Within DFT-r2SCAN, Mn2FePt (Immm, no. 71) is found to have a volume per atom of 13.8 Å3/atom.